Simulation summary

Crystal & Functional & Remark & Thermochemical threshold at 0 K [eV] \\
\hline
gas-phase dissociative ionization e⁻ + Mg(NH2)(NHtBu) → Mg(NHtBu) + NH2⁺ + 2 e⁻ & ωB97M-V//ωB97X-D3(BJ) & not checked against measurements & 14.81 \\